Rb2AgMnF6 in #225 by LDA => density of states within about 0.2 eV of the Fermi level 0.200 states/eV per atom, spin polarisation near the Fermi level 100 %, largest spin moment on one atom 3.947 μB
Cu2MnSnTe4 in I-42m by PBE => density of states within about 0.2 eV of the Fermi level 0.267 states/eV per atom, spin polarisation near the Fermi level -0.52 %, largest spin moment on one atom 4.049 μB
NbWMo2 in #225 by rSCAN => density of states within about 0.2 eV of the Fermi level 0.466 states/eV per atom, mean Fermi velocity 7.561 10⁵ m/s
TaSnSe4 in #164, biaxially strained by +3% in the (0001) plane by PBEsol => density of states within about 0.2 eV of the Fermi level 0.398 states/eV per atom
TaTiSi4 in #22, at the lattice parameters of ZrTiSi4 by optB88-vdW => density of states within about 0.2 eV of the Fermi level 0.297 states/eV per atom
MnP-type rhodium germanide by PBEsol => density of states within about 0.2 eV of the Fermi level 0.482 states/eV per atom
Fe2Pt3Ni3 in #99 by PBE => density of states within about 0.2 eV of the Fermi level 0.837 states/eV per atom, spin polarisation near the Fermi level -53.75 %, largest spin moment on one atom 3.057 μB
Ca2P in #166 by PBE+D3(BJ) => density of states within about 0.2 eV of the Fermi level 0.678 states/eV per atom, mean Fermi velocity 2.783 10⁵ m/s